- monoclinic Cu2ZnSiS3Te [Cm, no. 8]: hybrid DFT (HSE06) calculated band gap 1.85 eV